DFT results

compound & space group & case & theory & remark & result \\
\hline
1T-HfS₂ & - & +2.4% biaxial strain in the (0001) plane, other dimensions held & DFT-LDA & - & energy difference ΔE with respect to the unstrained lattice 12.27 meV per atom; average in-plane stress (tensile positive) 3.936 GPa \\
orthorhombic CoNi₃Si₈ & Cmmm & +3% uniaxial strain along [001] & MACE-MPA-0 (machine-learned potential) & - & energy difference ΔE with respect to the unstrained lattice 5.935 meV per atom; axial stress under uniaxial loading (tensile positive) 4.771 GPa \\
L10 NiFe & - & -1.5% biaxial strain in the (001) plane & EAM (force field) & - & energy difference ΔE with respect to the unstrained lattice 2.844 meV per atom; average in-plane stress (tensile positive) -3.121 GPa \\
monoclinic ordered Sc₀.₅Ga₀.₅N & C2/m & +1% biaxial strain in the (001) plane & DFT-LDA & - & energy difference ΔE with respect to the unstrained lattice 2.575 meV per atom; average in-plane stress (tensile positive) 3.949 GPa \\
cubic ordered AlAs₀.₂₅P₀.₇₅ & P4̄3m & -0.75% biaxial strain in the (111) plane & DFT (PBEsol) & - & energy difference ΔE with respect to the unstrained lattice 1.381 meV per atom; average in-plane stress (tensile positive) -1.367 GPa \\
orthorhombic Co₃NiSi₈ & Pmmm & +2% uniaxial strain along [001] & SevenNet-l3i5 (machine-learned potential) & - & energy difference ΔE with respect to the unstrained lattice 1.919 meV per atom; axial stress under uniaxial loading (tensile positive) 2.482 GPa \\
monoclinic GeSn₂N₄ & P2₁/m & +1.8% shear strain between [100] and [010] & DFT (PBEsol) & - & energy difference ΔE with respect to the unstrained lattice 0.487 meV per atom; shearing stress 0.575 GPa \\
rhombohedral ordered ZnS₀.₅Se₀.₅ & R3m & +1.2% uniaxial strain along [0001] & DFT (PBE) & - & energy difference ΔE with respect to the unstrained lattice 0.936 meV per atom; axial stress under uniaxial loading (tensile positive) 1.125 GPa \\
rhombohedral Li₈WO₆ & R3̄ & -1.5% biaxial strain in the (0001) plane & DFT (PBEsol) & - & energy difference ΔE with respect to the unstrained lattice 2.954 meV per atom; average in-plane stress (tensile positive) -3.466 GPa \\
C15 Au₂Pb & - & +1.2% biaxial strain in the (110) plane & WC & - & energy difference ΔE with respect to the unstrained lattice 2.365 meV per atom; average in-plane stress (tensile positive) 1.537 GPa \\
cubic BaTiO3 & Pm-3m & +2% biaxial strain in the (001) plane & DFT (PBE) & - & energy difference ΔE with respect to the unstrained lattice 9.024 meV per atom; average in-plane stress (tensile positive) 5.529 GPa \\
rhombohedral Sc₂In₂AlN₅ & R3m & +2.4% biaxial strain in the (0001) plane & DFT-LDA & - & energy difference ΔE with respect to the unstrained lattice 17.77 meV per atom; average in-plane stress (tensile positive) 10.77 GPa \\
monoclinic Ga₃AlP₃As & Cm & -1.5% biaxial strain in the (001) plane & PET-OMat-S (machine-learned potential) & - & energy difference ΔE with respect to the unstrained lattice 4.359 meV per atom; average in-plane stress (tensile positive) -2.190 GPa \\
tetragonal Pb₂FeTaO₆ & P4/mmm & +2.4% biaxial strain in the (001) plane, other dimensions held & PET-OMat-S (machine-learned potential) & not the ground state & energy difference ΔE with respect to the unstrained lattice 17.80 meV per atom; average in-plane stress (tensile positive) 8.424 GPa \\
hexagonal LaYH₆O₆ & P6̄ & +1.2% biaxial strain in the (0001) plane & PET-OMat-S (machine-learned potential) & - & energy difference ΔE with respect to the unstrained lattice 0.766 meV per atom; average in-plane stress (tensile positive) 1.016 GPa \\
monoclinic TaVSe₅ & Pm & +1% biaxial strain in the (001) plane & PBE+D3(BJ) & - & energy difference ΔE with respect to the unstrained lattice 0.517 meV per atom; average in-plane stress (tensile positive) 0.318 GPa \\